Computed values

Within transition-state theory on rev-vdW-DF2//r²SCAN+rVV10, (cyclopentadienyl)tris(dimethylamido)hafnium adsorbed on a full inhibitor layer of 1,2,4-triazole (bound by triazole + OH* → C2H2N3* + H2O; 4.2 per nm²), less one molecule per cell, on amorphous HfO2 with 6.7 OH per nm² (1.19 nm² cell, gas at 10 Pa) (remark: not checked against measurements; one patch of a glass that a learned potential made; with estimated vibrations) is found to have a log10 of the equilibrium fractional coverage of the molecular (non-dissociated) precursor state at 250 °C, ignoring its reactions of -7.7.